Calculated properties

Q: What does r2SCAN give for AgHfTeO6 (space group C2/c)?
A: The m_h* at 11° from [101] is 1.8 m0, the m_h* (∥ b) is 3.7 m0 and the m_h* at 21° from [101̄] is 4.4 m0.

Task: estimate the r2SCAN+rVV10 result for ZrP₂S₈ (space group P4̄n2).
Answer: hole mass parallel to the c-axis 0.64 m0

Task: estimate the r2SCAN+rVV10 result for BaAg₂ZrS₄ (space group I222).
Answer: hole mass parallel to the c-axis 0.32 m0, hole effective mass along the a axis 0.53 m0 and m_h* (∥ b) 0.54 m0

Q: What does r2SCAN give for Na₃Li₃MgCl₈ (space group R3̄m)?
A: The valence-band hole effective mass within the ab plane is 2.3 m0 and the hole mass parallel to the c-axis is 10 m0.

Q: What does r2SCAN give for LiSr₃NbO₆ (space group R3̄c)?
A: The valence-band hole effective mass within the ab plane is 4.5 m0 and the hole mass parallel to the c-axis is 2.2 m0.

Q: What does r2SCAN give for CaBi₂TcO₆ (space group P2₁/c)?
A: The m_h* (∥ b) is 1.2 m0, the m_h* at 20° from [101] is 3.5 m0 and the m_h* at 16° from [101̄] is 3.9 m0.

Q: What does r2SCAN+rVV10 give for Ba₃BeZr₆Cl₁₈ (space group R3̄c)?
A: The valence-band hole effective mass within the ab plane is 22 m0 and the hole mass parallel to the c-axis is 13 m0.

Q: What does r2SCAN+rVV10 give for KNaPuCl₆ (space group P3̄1c)?
A: The valence-band hole effective mass within the ab plane is 8.1 m0 and the hole mass parallel to the c-axis is 18 m0.

Q: What does r2SCAN+rVV10 give for AgBi₂O₃F (space group P2₁/m)?
A: The hole effective mass perpendicular to the ab plane is 0.59 m0, the m_h* (∥ b) is 1.8 m0 and the hole effective mass along the a axis is 3.8 m0.

Task: estimate the r2SCAN result for Li₂AgInCl₆ (space group R3).
Answer: valence-band hole effective mass within the ab plane 8.2 m0 and hole mass parallel to the c-axis 4.2 m0

Task: estimate the r2SCAN result for Li4P2O7 (space group C2/c).
Answer: effective hole mass along a direction tilted 17° from the c axis 5.4 m0, m_h* (∥ b) 30 m0 and hole mass 17° off the bc-plane normal 45 m0

Q: What does r2SCAN give for Ba4HfN4 (space group P-1)?
A: The m_h* at 18° from [011̄] is 0.95 m0, the m_h* at 15° from [110] is 0.99 m0 and the m_h* at 24° from [11̄1̄] is 4.0 m0.